Simulation summary

Formula; Space group; Theory; Result; experiment
cubic Fr₂KLuI₆; Fm3̄m, No. 225; r2SCAN+rVV10 shifted to the HSE06 gap; "refractive index extrapolated to infinite wavelength 1.86; ε_inf 3.44; index of refraction at 589 nm 1.91; V-number 23; direct absorption onset at α = 1 μm⁻¹ 4.78 eV; calculated E_onset − Eg 0.21 eV"; -
triclinic C₉H₅N; P1̄, No. 2; r2SCAN+rVV10 shifted to the HSE06 gap; "refractive index extrapolated to infinite wavelength 1.99; ε_inf 3.96; index of refraction at 589 nm 2.11; long-wavelength refractive-index anisotropy 1.048; birefringence at a wavelength of 589 nm 1.255; direct absorption onset at α = 1 μm⁻¹ 3.95 eV"; -
Tl2BaO2; R-3m; r2SCAN+rVV10 shifted to the HSE06 gap; "refractive index extrapolated to infinite wavelength 2.56; ε_inf 6.53; index of refraction at 589 nm 2.82; long-wavelength refractive-index anisotropy 0.049; birefringence at a wavelength of 589 nm 0.083; direct absorption onset at α = 1 μm⁻¹ 2.68 eV"; -
tetragonal KSb₄F₁₃; I4̄, No. 82; r2SCAN shifted to the HSE06 gap; "refractive index extrapolated to infinite wavelength 1.64; ε_inf 2.69; index of refraction at 589 nm 1.66; long-wavelength refractive-index anisotropy 0.028; birefringence at a wavelength of 589 nm 0.031; V-number 40"; -
K(HF)2(AsF6); C2/m; r2SCAN shifted to the HSE06 gap; "refractive index extrapolated to infinite wavelength 1.35; ε_inf 1.82; index of refraction at 589 nm 1.35; long-wavelength refractive-index anisotropy 0.034; birefringence at a wavelength of 589 nm 0.035; V-number 110"; -
monoclinic Ba₃CrSn₂O₉; C2/m, No. 12; r2SCAN+U shifted to the HSE06 gap; "refractive index extrapolated to infinite wavelength 2.12; ε_inf 4.49; index of refraction at 589 nm 2.21; long-wavelength refractive-index anisotropy 0.111; birefringence at a wavelength of 589 nm 0.176; direct absorption onset at α = 1 μm⁻¹ 2.77 eV"; -
trigonal PtCrPaO₆; P3̄1c, No. 163; r2SCAN shifted to the HSE06 gap; "refractive index extrapolated to infinite wavelength 2.44; ε_inf 5.95; index of refraction at 589 nm 2.55; long-wavelength refractive-index anisotropy 0.144; birefringence at a wavelength of 589 nm 0.154; V-number 17"; -
MgAl(HPO4)(PO4)·2H2O; P21; r2SCAN shifted to the HSE06 gap; "refractive index extrapolated to infinite wavelength 1.53; ε_inf 2.35; index of refraction at 589 nm 1.54; long-wavelength refractive-index anisotropy 0.027; birefringence at a wavelength of 589 nm 0.027; V-number 90"; -
cubic RbC₁₀; Im3̄, No. 204; r2SCAN shifted to the HSE06 gap; "refractive index extrapolated to infinite wavelength 3.69; ε_inf 13.7; index of refraction at 589 nm 3.06; direct absorption onset at α = 1 μm⁻¹ 0.85 eV; calculated E_onset − Eg 0.04 eV; direct absorption onset at α = 10 μm⁻¹ 0.88 eV"; electronic permittivity = 7.1 (low-frequency limit of electronic response from energy loss function, EELS)
monoclinic P₃TeO₉; Cc, No. 9; r2SCAN shifted to the HSE06 gap; "refractive index extrapolated to infinite wavelength 1.76; ε_inf 3.10; index of refraction at 589 nm 1.80; long-wavelength refractive-index anisotropy 0.080; birefringence at a wavelength of 589 nm 0.086; direct absorption onset at α = 1 μm⁻¹ 3.86 eV"; -
SrMn2O4; Pbcm; r2SCAN+U shifted to the HSE06 gap; "refractive index extrapolated to infinite wavelength 2.11; ε_inf 4.46; index of refraction at 589 nm 2.18; long-wavelength refractive-index anisotropy 0.137; birefringence at a wavelength of 589 nm 0.152; V-number 20"; -
monoclinic CaCo(AsO₄)F; C2/c, No. 15; r2SCAN+U shifted to the HSE06 gap; "refractive index extrapolated to infinite wavelength 1.76; ε_inf 3.09; index of refraction at 589 nm 1.78; long-wavelength refractive-index anisotropy 0.038; birefringence at a wavelength of 589 nm 0.041; V-number 47"; -
monoclinic Zn₃GeTe₂F₆; C2, No. 5; r2SCAN shifted to the HSE06 gap; "refractive index extrapolated to infinite wavelength 2.10; ε_inf 4.42; index of refraction at 589 nm 2.21; long-wavelength refractive-index anisotropy 0.219; birefringence at a wavelength of 589 nm 0.288; V-number 13"; -
tetragonal Ca₃FeAlHf₂SiO₁₂; I4̄2d, No. 122; r2SCAN+U shifted to the HSE06 gap; "refractive index extrapolated to infinite wavelength 1.85; ε_inf 3.43; index of refraction at 589 nm 1.88; long-wavelength refractive-index anisotropy 0.001; birefringence at a wavelength of 589 nm 0.000; V-number 41"; -
orthorhombic Bi(SH)S; Pnma, No. 62; r2SCAN+rVV10 shifted to the HSE06 gap; "refractive index extrapolated to infinite wavelength 2.91; ε_inf 8.49; index of refraction at 589 nm 3.26; long-wavelength refractive-index anisotropy 0.340; birefringence at a wavelength of 589 nm 0.485; direct absorption onset at α = 1 μm⁻¹ 2.84 eV"; -
La5C2Cl9; P-1; r2SCAN shifted to the HSE06 gap; "refractive index extrapolated to infinite wavelength 2.21; ε_inf 4.91; index of refraction at 589 nm 2.47; long-wavelength refractive-index anisotropy 0.216; birefringence at a wavelength of 589 nm 0.458; direct absorption onset at α = 1 μm⁻¹ 2.44 eV"; -